Calculated properties

Calculations on an oxygen-site vacancy in BaTeO3 in P21/m (2e Wyckoff site, (x, y, z) = (0.85, 0.25, 0.89)) with HSE yield a transition level ε(2+/0) measured from the VBM of 2.04 eV, a transition level ε(2+/0) measured down from the CBM of 1.85 eV, a transition level ε(0/−) measured from the VBM of 3.64 eV and a transition level ε(0/−) measured down from the CBM of 0.26 eV. Calculations on a sulfur self-interstitial in ordered Cd0.75Zn0.25S in P-43m (at the chemical potential limit most favorable to the defect) with r²SCAN with HSE06 band edges yield a formation energy at the VBM for charge state -2 of 6.24 eV. Calculations on Ga3AlP4 in I-42m with r²SCAN yield an E_above_hull of 3 meV/atom, an atomisation energy per atom of 3.78 eV atom⁻¹ and a density of 3.67 g cm⁻³. Calculations on an Al7BN8(001) slab in Cm (terminated by N over Al2N, from the bulk band edges) with HSE yield an E_vac − E_CBM of 1.22 eV. With HSE, we obtain for copper substituting for gallium next to silicon substituting for gallium in GaAs (remark: shallow levels aren't counted) a highest stable charge state of 0 e and a most negative thermodynamically stable charge state of -1 e. With r²SCAN with HSE06 band edges, we obtain for chlorine substituting for sulfur in BiGa2S4 in P4/nnc (at the chemical potential limit most favorable to the defect) (remark: further charges may be stable) a formation energy ΔEf with the Fermi level at the center of the bandgap of 0.63 eV. Experimentally, SiC (3C, F-43m) has a defect level above the valence band of 1.7 eV (for V, donor, optical photoionization threshold, p-type, photo-EPR) and a defect level below the conduction band of 0.66 eV (for V, 300 K, donor). Experimentally, SiC (6H, P63mc) has a defect level above the valence band of 2.4 eV (for V, acceptor) and a defect level below the conduction band of 0.65 eV (for V, acceptor, V4+/V3+, V1/V2 level, DLTS). With HSE, we obtain for vanadium substituting for silicon in 3C-SiC (remark: further charges may be stable) a transition level ε(+/0) measured from the VBM of 1.16 eV, a transition level ε(+/0) measured down from the CBM of 1.07 eV, a transition level ε(0/−) measured from the VBM of 2.12 eV and a transition level ε(0/−) measured down from the CBM of 0.11 eV. With RPA+ on r²SCAN's orbitals, we obtain for migration of the lithium interstitial in β-Ga2O3 (charge state +1) (remark: this method missed its lab check) a migration barrier along [0 1 0] of 0.36 eV. With r²SCAN, we obtain for an Au2AgAl(102) slab in P4/mmm (terminated by Au over AgAl) a surface energy γ of 0.89 J/m². With r²SCAN, we obtain for Fe and Ru on each other's sites in TiFeRuGe in F-43m (charge: 0) an energy cost of swapping two nearby atoms of -0.04 eV. With DD-RSH-CAM, we obtain for hydrogen in an interstitial position in ZrP2S6 in P42/m a transition level ε(+/−) measured from the VBM of 2.19 eV and a transition level ε(+/−) measured down from the CBM of 0.85 eV. Calculations on a BiCuOTe(100) slab in P4/nmm (terminated by BiCuOTe over BiCuOTe) with r²SCAN yield a displacement of surface bismuth atoms away from the middle of the slab of -0.21 Å, a displacement of surface copper atoms away from the middle of the slab of -0.58 Å, a displacement of surface oxygen atoms away from the middle of the slab of -0.13 Å and a displacement of surface tellurium atoms away from the middle of the slab of 0.20 Å.